Calculated properties

Cd3Zn4O7 (R3m) by DFT (PBEsol) => ΔHf -1.22 eV per atom
Pb5S2Se3 (R3m) by r²SCAN+SOC => mean atomic volume 36.7 Å3/atom
GdGa3O6 (R3), -1.2% axial strain in the [0001] direction by HSE06 hybrid DFT => minimum optical phonon frequency ω_min at the Γ point (imaginary modes negative) 127.4 cm-1
TiAuZnGa (Pmmm) by DFT (PBEsol) => resistivity ρ at 300 K 16.1 μΩ cm
HfIn5 (Cmmm) by HSE06 hybrid DFT => calculated bandgap energy 0.00 eV
MnAl (Pm-3m), ε_biax = +1% in the (111) plane by HSE06 hybrid DFT => calculated bandgap energy 0.00 eV
RbLi2AsBr6 (R-3) by PBE0 => calculated bandgap energy 4.62 eV
InAl4N5 (R-3m) by PET-OMat-S+D3(BJ) (machine-learned potential) => shear modulus (VRH average) 168.5 GPa, polycrystalline Young's modulus (Hill) 416.1 GPa, elastic stiffness c11 517.9 GPa, elastic stiffness c12 176.7 GPa, elastic stiffness c13 96.71 GPa, elastic stiffness c33 575.9 GPa